| crystal | space group | theory | result |
|---|---|---|---|
| KSn₃As₃ | Pnma, No. 62 | r2SCAN+rVV10 | shear modulus 17 GPa; Young's modulus 41 GPa |
| SbAs₃Te₆ | P2₁/m, No. 11 | r2SCAN+rVV10 | net moment 0.00 μB per atom |